DFT results

| Compound | System | Theory | Remark | ε∞,⊥ | High-frequency dielectric constant parallel to the c axis |
|---|---|---|---|---|---|
| Ca-Hf co-doped wurtzite AlN with 16.7% Ca and 16.7% Hf on the cation sites | (0001) film at -2% biaxial strain, one quasi-random Al32Ca8Hf8N48 cell | r2SCAN+rVV10 | this method missed its lab check | 4.95 | 5.11 |